{"formula": "O vacancy with 2 added H near the a-SiO2/a-InGaZnO4 interface (model 2)", "case": "distance from interface 2 into the amorphous SiO2: 5.7 Å", "xc": "DFT (r2SCAN)", "remark": "one site in one model; includes a wider rearrangement of the stack; the passivant doesn't stay bonded at the defect; an unsure charge correction; its depth differs with its charge; not checked against measurements", "binding energy (positive if bound) relative to 2 free H atoms (Fermi level at the VBM of amorphous InGaZnO4) [eV]": 6.87, "binding energy (positive if bound) relative to 2 free H atoms (Fermi level at mid-gap of amorphous InGaZnO4) [eV]": 5.36}
{"formula": "regular Si-Si bond with added 2 H near the interface of SiO2 on relaxed Si0.5Ge0.5(001)", "case": "0.7 Å deep in Si0.5Ge0.5, measured from interface 2", "xc": "hybrid DFT (HSE06)", "remark": "one site in one model; not checked against measurements", "binding energy (positive if bound) relative to 2 free H atoms (charge 0 before and after) [eV]": 4.54, "binding energy (positive if bound) relative to 2 free H atoms (Fermi level at the VBM of Si0.5Ge0.5) [eV]": 4.54, "binding energy (positive if bound) relative to 2 free H atoms (Fermi level at mid-gap of Si0.5Ge0.5) [eV]": 4.54, "binding energy (positive if bound) relative to 2 free H atoms (Fermi level at the CBM of Si0.5Ge0.5) [eV]": 4.54}
{"formula": "O vacancy decorated with 2 H atoms in the interfacial region of HfO2 on Si(001)", "case": "located 2.7 Å into the amorphous HfO2 film from interface 1, the upper (001) silicon surface", "xc": "DFT (r2SCAN)", "remark": "one site in one model; not checked against measurements", "binding energy (positive if bound) relative to 2 free H atoms (charge +1 before and after) [eV]": 4.60, "binding energy (positive if bound) relative to 2 free H atoms (charge 0 before and after) [eV]": 6.19}
{"formula": "an O vacancy with added 2 H near the interface of SiO2 on the polar faces of Al0.25Ga0.75N", "case": "1.0 Å into the amorphous SiO2 from interface 1, the metal face, (0001), of Al0.25Ga0.75N against SiO2", "xc": "hybrid DFT (HSE06)", "remark": "one site in one model; not checked against measurements", "binding energy (positive if bound) relative to 2 free H atoms (charge +1 before and after) [eV]": 5.01, "binding energy (positive if bound) relative to 2 free H atoms (charge 0 before and after) [eV]": 5.94, "binding energy (positive if bound) relative to 2 free H atoms (Fermi level at the CBM of Al0.25Ga0.75N) [eV]": 5.94}